crystal	symmetry	system	functional	remark	result
SiO₂ on polar GaN surfaces	-	Si atom (bonded to 2 O at 1.59 Å, 1 N at 1.82 Å and 1 Si at 2.37 Å; 1.3 Å from the defect's centre; 1.1 Å into the amorphous SiO2 from the interface at the N face (000-1) of GaN) at an O vacancy (charge 0; 1.3 Å into the amorphous SiO2 from the interface at the N face (000-1) of GaN) in a stack	PBEsol ΔSCF on HSE06 geometries	atoms' shifts narrowly missed their lab check; one small model of the interface; the frozen core made Si's shifts 12% too large in test molecules	core-level Si 2p binding-energy shift (relative to the mean line inside the amorphous SiO2 without the defect) -1.75 eV; initial-state part of the Si 2p shift (relative to the mean line inside the amorphous SiO2 without the defect) -0.84 eV; final-state (screening) part of the Si 2p shift (relative to the mean line inside the amorphous SiO2 without the defect) -0.91 eV
rutile TiO2	P42/mnm	Ru on Ti's site, charge +3, spin 1/2, about Cs symmetry, nucleus: Ti with 6 O at 1.88 to 2.14 Å, 3.68 Å from the atom with the most spin, mean of 4 alike	DD-PBE0 on HSE06 geometries	-	net spin on the atom (in its Voronoi cell) 0.003 electrons
Co	P63/mmc	under a constant hydrostatic pressure of 4 GPa, in tension along [0001], other stresses relaxed, stress and strain counted from the hydrostatic state	DFT-PBEsol	past the first instability in PBEsol	transverse strain (along [2-1-10], at 27.5% tensile strain) -3.4 %; transverse strain (along [2-1-10], at 30% tensile strain) -3.6 %; transverse strain (along [2-1-10], at 32.5% tensile strain) -3.8 %; transverse strain (along [2-1-10], at 35% tensile strain) -3.8 %
wurtzite aluminum nitride	P6₃mc	Cr substitutional on Al, charge -1, spin 2, about C3v symmetry, nucleus: N with 3 Al at 1.86 Å and 1 Cr at 2.03 Å, 2.03 Å from the atom with the most spin	r²SCAN on HSE06 geometries	-	quadrupole coupling eQVzz/h of ¹⁴N 0.41 MHz; net spin on the atom (in its Voronoi cell) 0.036 electrons